Within DFT (r2SCAN), a Zn atom (neighbours O at 1.92, 1.98 and 2.14 Å; H at 1.64 Å; nearest metal Zn at 2.72 Å; 1.64 Å from the defect) at an O vacancy holding one H (charge -1; as H on metal; the missing O was bonded to 2 In, 1 Ga and 1 Zn; nearest metals In at 1.6 Å, In at 2.0 Å, Zn at 2.2 Å, Ga at 3.3 Å and Ga at 3.4 Å) in non-crystalline InGaZnO4 (remark: such values missed their lab check; a learned potential made the glass; metals trap two of the electrons, and in HSE06 such forms are almost never as stable as charge +1; the sign means little, as η is near 1) is found to have a QCC C_Q for Zn-67 of 22.5 MHz and an electric field gradient asymmetry parameter of 0.95.